DFT results

| Formula | Space group | System | Theory | Mean atomic volume [Å^3/atom] |
|---|---|---|---|---|
| tetragonal intermetallic AgCu | P4/mmm | uniaxial [110] strain of -0.75% | r2SCAN | 14.4 |